olivine Er$_2$ZnS$_4$ was studied in r2SCAN shifted to the HSE06 gap, where its refractive index at 589 nm (along a) equals 2.43, its refractive index at 589 nm (along b) equals 2.44 and its refractive index at 589 nm (along c) equals 2.43.
PmAg$_2$PuO$_6$ (space group #148) was studied in r2SCAN shifted to the HSE06 gap, where its refractive index at 589 nm (across c) equals 2.90 and its refractive index at 589 nm (along c) equals 2.79.
C$_{10}$H$_5$F$_4$MnO$_2$ (space group #2) was studied in r2SCAN+rVV10 shifted to the HSE06 gap, where its refractive index at 589 nm (perpendicular to the ac plane) equals 1.76, its refractive index at 589 nm (at 34° from a) equals 1.82 and its refractive index at 589 nm (at 33° from c) equals 1.87.
Y$_2$CuS$_4$ (space group #14) was studied in r2SCAN shifted to the HSE06 gap, where its refractive index at 589 nm (perpendicular to the ab plane) equals 2.89, its refractive index at 589 nm (along b) equals 2.99 and its refractive index at 589 nm (along a) equals 3.00.